Calculations on a Si dangling bond (backed by three O) near the interface of SiO2 on Si(110) (4.3 Å into the amorphous SiO2 from interface 2, total charge 0, reaction: Si• + H2O → Si-OH + H) with HSE06 hybrid DFT (remark: one path at one site in one model; an end point may not be fully relaxed; more than one step, with one saddle converged; r2SCAN's zero-point terms may not suit the hybrids; not checked against measurements) yield an ETS relative to neutral DB + H2O(g) of 0.35 eV.